DFT results

When a Sc_i center in KSc2F7 (space group Cmmm) is calculated with HSE06 (remark: further charges may be stable), the E(3+/2+) - E_VBM is 6.04 eV, the E_CBM - E(3+/2+) is 2.30 eV, the E(2+/+) - E_VBM is 7.89 eV and the E_CBM - E(2+/+) is 0.45 eV. When Ga on In's site in InGa2As3 (space group Cc) (in the growth that favours it most) is calculated with r2SCAN+rVV10 with HSE06 band edges, the formation energy with the Fermi level at midgap is 0.03 eV. When W hopping between interstitial positions in ZnS (zinc-blende, neutral charge state) is calculated with RPA+ on HSE06's orbitals (remark: The program warned of excitonic_instability at the lowest form or on the highest hop, so an electronic state may not be the lowest; At the highest saddle the closed shell isn't the lowest electronic state; If the spin changes on the way, to 4 unpaired electrons, the barrier in r2SCAN could be as low as 0.61 eV; If the spin changes on the way, to 4 unpaired electrons, the barrier in HSE06 could be as low as 0.64 eV; If the spin changes on the way, to 2 unpaired electrons, the barrier in r2SCAN in the smaller cell could be as low as 0.98 eV; this method missed its lab check), the E_mig for diffusion in three dimensions is 1.54 eV. When a Sc_Hf-S_O pair in monoclinic HfO2 is calculated with HSE06 (remark: the host may rearrange around S_O–Sc_Hf(+7); S_O–Sc_Hf(+7) may not be converged; a level of S_O–Sc_Hf may be missing; shallow levels aren't counted), the highest stable charge state is 7 e. When the (100) face of Zn4P6N12Se (space group I-43m) (outermost layer a half layer of P, subsurface 2 Zn, from the bulk band edges) is calculated with r²SCAN, the E_vac − E_CBM is 1.86 eV. When N on Te's site in Cu2Al2TeS3 (space group C2) is calculated with r2SCAN with HSE06 band edges (remark: further charges may be stable), the no. of unpaired electrons for defect charge 0 is 1 and the no. of unpaired electrons for defect charge -1 is 0.00. In experiments on Cr2N (P-31m), the work function is 3.45 eV (film, ion-plasma coating, glow-discharge cleaned, contact potential difference). When the (0001) face of Cr2N (space group P-31m) (outermost layer 2 Cr, subsurface Cr) is calculated with r²SCAN, the work function Φ is 5.14 eV. We ran r2SCAN+rVV10 on the (001) face of C8H4O4Sn (space group C2) (outermost layer H, subsurface H and C, from the bulk band edges) and found that its E_vac − E_CBM is 2.57 eV. When a S_P center in CdP4 (space group P21/c) (crystallographic site 4e at (0.26, 0.21, 0.75), synthesis conditions most favoring the defect) is calculated with r2SCAN with HSE06 band edges (remark: further charges may be stable), the formation energy at the VBM for charge state +1 is 0.76 eV and the formation energy at the VBM for charge state -1 is 2.06 eV. We ran r2SCAN+rVV10 with HSE06 band edges on an As_S center in Zn4(P2S6)3 (space group C2/m) (4i site, fractional coordinates 0.4, 0, 0.12, growth regime where this defect forms most readily) and found that its formation energy at the VBM for charge state +1 is 0.66 eV, its formation energy at the VBM for charge state 0 is 1.15 eV and its formation energy at the VBM for charge state -1 is 2.95 eV. We ran r2SCAN+rVV10 with HSE06 band edges on an O_Cl center in Cs2LiScCl6 (space group R-3m) (18h position, fractional coordinates 0.16, 0.84, 0.04) and found that its no. of unpaired electrons for defect charge +1 is 0.00, its no. of unpaired electrons for defect charge 0 is 1 and its no. of unpaired electrons for defect charge -1 is 0.00. We ran r²SCAN on a random alloy of Y5Ir0.5Rh1.5In4 (space group Pbam) and found that its mean atomic volume is 24.1 Å³/atom. We ran r²SCAN on a vanadium dopant on a Si site complexed with a Mg dopant on a Si site in 4H-SiC (space group P63mc) (remark: at or just beyond a band edge in HSE06) and found that its E(2−/3−) - E_VBM is 2.95 eV. We ran r2SCAN+rVV10 with HSE06 band edges on a Br_i center in ordered MgBr0.5Cl1.5 (space group R-3m) and found that its E(+/0) - E_VBM is 2.46 eV, its E_CBM - E(+/0) is 4.06 eV, its E(0/−) - E_VBM is 2.96 eV and its E_CBM - E(0/−) is 3.56 eV. When a F_O center in MgMoO4·H2O (space group P-1) (Wyckoff 2i, at 0.14 0.63 0.83 in direct coordinates) is calculated with r2SCAN with HSE06 band edges, the 0–0 transition energy for hole capture starting from charge state 0 is 4.00 eV, the Franck-Condon shift dFC for capture of a hole by a center of charge 0 is 1.39 eV, the mean phonon energy of the q → q + 1 hole-capture transition with q = 0 is 81 meV, the lower-bound estimate of the Huang–Rhys parameter S for hole trapping in charge state 0 is 17.1, the ΔEb (classical, nonradiative hole capture, q = 0) is 1.21 eV and the Eem (radiative h⁺ capture, initial charge 0) is 2.60 eV. When the (101) face of LaAgOS (space group P4/nmm) (outermost layer S, subsurface AgO, from the bulk band edges) is calculated with HSE06, the E_vac − E_CBM is 3.44 eV.